Computed values

ilmenite-type zinc metagermanate in #148 was studied in HSE06, where its highest zone-centre vibration of the computed cell equals 720.8 cm⁻¹.
Within r²SCAN, NaHgTe in C2/m is found to have a highest zone-centre vibration of the computed cell of 196.2 cm⁻¹.
In4AlGaN6 in #6 was studied in HSE06, where its highest zone-centre vibration of the computed cell equals 692.2 cm⁻¹ and its energy of mixing from In2GaN3 and In2AlN3 in the Pm structure equals 0.888 meV/atom.
BaAg2SiSe2S2 in Fmm2 was studied in PET-OMat-S+D3(BJ) (machine-learned potential), where its highest zone-centre vibration of the computed cell equals 511.5 cm⁻¹.
WPt2Co in #65 was studied in EAM (force field), where its highest zone-centre vibration of the computed cell equals 217.8 cm⁻¹.
Within SevenNet-l3i5 (machine-learned potential), Sn3PbCl8 in #8 is found to have a highest zone-centre vibration of the computed cell of 212.6 cm⁻¹ and an energy of mixing from PbCl2 and SnCl2 in the P21/m structure of 0.872 meV/atom.
CsPbSb in #156 was studied in PBEsol, where its highest zone-centre vibration of the computed cell equals 133.8 cm⁻¹.
Within HSE06, half-Heusler CuMgSb in #216 is found to have a highest zone-centre vibration of the computed cell of 224.1 cm⁻¹.